| compound | symmetry | system | functional | calculated VBM–CBM gap [eV] |
|---|---|---|---|---|
| Eu1 La1 Pd2 Sb2 | #164 | - | hybrid DFT (HSE06) | 0.0 |
| Ag1 Al2 Sc3 Se8 | #160 | - | hybrid DFT (HSE06) | 1.1 |
| C1 N4 Nb3 Ta2 | #156 | - | AM05 | 0.0 |
| Ba1 Ca2 P2 | #164 | uniaxial [11-20] strain of +3%, laterally clamped | r2SCANh | 2.3 |
| Cd4MgSe5 | I-4m2 | - | DFT (LDA) | 0.7 |
| Au2 O3 S1 Y2 | #6 | - | HISS+SOC | 3.5 |
| Mo3 Ta1 Zr1 | #42 | - | HISS | 0.0 |
| H1 I1 N2 Sr4 | #166 | - | hybrid DFT (HSE06) | 2.9 |